DFT results

Au4Bi2S (P21/m, monoclinic) was studied in r²SCAN+rVV10, where its density equals 13.38 g/cm³, its energy above competing phases equals 76 meV/atom, its cohesive energy equals 3.38 eV/atom and its states at Fermi level equals 0.30 per eV per atom.
Within DFT (r2SCAN), AgZrO3 (P21, monoclinic) is found to have a density of 6.52 g/cm³.